DFT results

γ-GeTe (Pnma)
functional: strained cells' levels (r2SCAN, without spin-orbit coupling)
electron DP constant: 3.8 eV

laitakarite (Bi$_{4}$SSe$_{2}$)
functional: vdW-DF3-opt2
magnetization M: 0.0 μB per atom

chromium dinitride (P6$_{3}$/mmc)
functional: r2SCAN
remark: without LO-TO splitting
highest Γ-point phonon frequency: 1201 cm-1

BeHgS$_{2}$ (I$\bar{4}$2d)
functional: HSE06+D3
volume per atom: 18 A^3/atom